Calculated properties

Within r2SCAN, anatase HfO2 is found to have a net magnetic moment of 0.00 μB per atom.